Simulation summary

non-crystalline SiC hydrogenated to 42 at.% H (cell formula Si40C44H60), reaction Si-Si + H2 → Si-H + H-Si of one molecule with one Si-Si bond, at one 2.49 Å bond picked for a low product, with the attacked Si bonded to 3 C and 1 Si, and the leaving Si to 1 H, 2 C and 1 Si at angles of 96°, 107° and 119° to the bond / rev-vdW-DF2 on r²SCAN+rVV10 geometries (remark: barely checked against measurements; the glass is a bond-switching model; other bonds change too; probably about 0.2 eV too low, to judge by coupled cluster on molecules) / saddle-point energy (isolated molecule + pristine glass taken as zero) 2.02 eV / activation barrier ΔE‡ referenced to the molecule's most stable precursor state at the bond 0.81 eV
amorphous SiO2 with 4.1 OH per nm², reaction O-[C3H9Si]* + RuCp2 → O-Ru(C5H5)* + [C3H9Si]C5H5 (RuCp2 = bis(cyclopentadienyl)ruthenium) at a full inhibitor layer of (dimethylamino)trimethylsilane (bound by SiMe3(NMe2) + H* → SiC3H9* + C2H7N; 2.8 per nm²), 1.45 nm² cell / optB88-vdW//r²SCAN+rVV10 (remark: not checked against measurements; a higher saddle may lie on the way; one patch of a glass that a learned potential made; the slab has a lower form) / TS energy relative to separated reactants 3.23 eV / Ea from the adsorbed state 3.95 eV
clean (111) surface of copper, reaction HfCp(NMe2)3 → C11H22HfN3* + H* (by C-H scission; HfCp(NMe2)3 = (cyclopentadienyl)tris(dimethylamido)hafnium) at a full inhibitor layer of 2,2,6,6-tetramethyl-3,5-heptanedione (enol) (bound by Hthd → C11H19O2* + ½ H2; 1.3 per nm²), less one molecule per cell,, slab cell with a surface area of 1.48 nm² / r²SCAN+rVV10 (remark: not checked against measurements; the inhibitors move aside, over an unknown barrier) / TS energy relative to separated reactants -0.73 eV / Ea from the adsorbed state 0.70 eV / shift of the transition-state energy by the inhibitor, inhibited less uninhibited surface, each at its best site -0.08 eV
amorphous Al2O3 with 7.2 OH per nm², reaction MoF6 → MoF5* + F* at a full inhibitor layer of bis(dimethylamino)dimethylsilane (bound by SiMe2(NMe2)2 + H* → SiC4H12N* + C2H7N; 1.8 per nm²), 1.11 nm² cell / HSE06-D3(BJ)//r²SCAN+rVV10 (remark: not checked against measurements; from a constrained structure, not a true saddle; its electronic state is in doubt; one patch of a glass that a learned potential made; other bonds change too; the slab has a lower form; the top may be a constrained point on the way into the layer) / TS energy relative to separated reactants -0.15 eV / shift of the transition-state energy by the inhibitor, inhibited less uninhibited surface, each at its best site 1.72 eV